Calculated properties

* Tl2Mg(CO3)2 (R-3): r2SCAN+rVV10 incompressibility 30 GPa
* Ba15CdZr12Ti4O48 (Cm): r2SCANh heat of formation -3.50 eV/atom
* Li2ZnSnS4 (Pc): the study of doping limits (r2SCAN, against HSE06's band edges) n-type pinning energy below the CBM 0.969 eV, p-type dopability limit above the valence band edge 0.89 eV
* LaCoSb2 (P4/nmm), (100)-oriented surface: r2SCAN+rVV10 WF 3.74 eV
* CuSi2Sb3 (Cc): r²SCAN shear elastic modulus 36 GPa, Young's modulus 90 GPa
* AgCuIn2Te2Se2 (C2), point defect Cl_i: the study of a defect in DD-RSH-CAM (with r2SCAN+rVV10's lattice and size correction) donor level below the CBM (DD-RSH-CAM) 1.09 eV, EA − E_VBM of the defect (DD-RSH-CAM) 0.98 eV, distance of the deepest charge transition level from the closer band edge, calculated with DD-RSH-CAM 0.19 eV
* Ca5In2Sb6 (Pbam), (010) surface, against: water: r2SCAN+rVV10 semilocal ionization energy 3.05 eV, electron affinity (semilocal DFT) 2.73 eV
* Sr3CaO4 (Pm-3m), interstitial Na: the study of a defect (r2SCAN, against HSE06's band edges) formation energy of the defect with the Fermi level at mid-gap, under growth conditions that favour it 1.91 eV, formation energy of the interstitial with the Fermi level at midgap, referenced to the pure element 1.91 eV